r2SCAN molecular dynamics predicts that the recoil ejection of Cu from the surface of pristine Cu(111) after an uptake of 9.1 Cl atoms nm⁻² (kick along the outward normal to Cu, 9 Cu-Cu and 3 Cu-Cl bonds to the surface, 1.60 Å below the highest atom, 0.66 nm² cell at 0 K, one trajectory at 7.485 eV recoil) has a force pulling the Cu back (at 10.59 fs) of 1.13 eV/Å, a force pulling the Cu back (at 22.43 fs) of 1.87 eV/Å, a force pulling the Cu back (at 35.12 fs) of 0.28 eV/Å, a force pulling the Cu back (at 45.98 fs) of 0.62 eV/Å, a force pulling the Cu back (at 59.4 fs) of 1.38 eV/Å and a force pulling the Cu back (at 71.32 fs) of 1.72 eV/Å.